Simulation summary

the reaction MoH2Cp2* → MoH2(Cp)* + (Cp)* on Mo(110) precovered with 1.7 (Cp) per nm² (1.75 nm² cell) was studied in harmonic transition-state theory on optB88-vdW//rev-vdW-DF2 (remark: the same calculation in rev-vdW-DF2 missed its lab check on clean surfaces' barriers; an adsorbate's ring lies on the surface, and has nearly left its metal; may be too fast, as any rise to the separated fragments isn't counted), where its log₁₀ of the forward rate constant kf (s⁻¹) at 200 °C equals 10.0, its log₁₀ of the forward rate constant kf (s⁻¹) at 300 °C equals 10.6 and its log₁₀ of the forward rate constant kf (s⁻¹) at 400 °C equals 10.9. the reaction RhCl* + H* → Rh* + HCl* on Rh(100) was studied in harmonic transition-state theory on rev-vdW-DF2 (remark: this method missed its lab check on barriers; freeing the products takes more than this barrier; no saddle, and the path may rise further; a reactant or product has no intact minimum), where its base-10 logarithm of the per-site forward rate constant in s⁻¹ at 200 °C and unit coverages equals -1.7, its base-10 logarithm of the per-site forward rate constant in s⁻¹ at 300 °C and unit coverages equals 1.2 and its base-10 logarithm of the per-site forward rate constant in s⁻¹ at 400 °C and unit coverages equals 3.2. the dissociation of adsorbed HCOOH into adsorbed COOH and H on CO-precovered Ir(211) (9.1 CO per nm²) (1.09 nm² cell) was studied in harmonic transition-state theory on rev-vdW-DF2 (remark: this method missed its lab check on clean surfaces' barriers), where its log₁₀ of the forward rate constant kf (s⁻¹) at 200 °C equals 6.0, its log₁₀ of the forward rate constant kf (s⁻¹) at 300 °C equals 7.2, its log₁₀ of the forward rate constant kf (s⁻¹) at 400 °C equals 8.0 and its base-10 logarithm of the per-site reverse rate constant in s⁻¹ at 300 °C and unit coverages equals 2.8. Within harmonic transition-state theory on optB88-vdW//rev-vdW-DF2, the surface step Ru(acac)2(CO)2* → Ru(acac)2(CO)* + CO* on a slab of Ru(0001) carrying 7.5 preadsorbed O atoms per nm² (1.59 nm² cell, acac: acetylacetonate) (remark: the same calculation in rev-vdW-DF2 missed its lab check on clean surfaces' barriers; may be too fast, as any rise to the separated fragments isn't counted) is found to have a log₁₀ of the forward rate constant kf (s⁻¹) at 200 °C of 8.9, a log₁₀ of the forward rate constant kf (s⁻¹) at 300 °C of 9.6 and a log₁₀ of the forward rate constant kf (s⁻¹) at 400 °C of 10.1.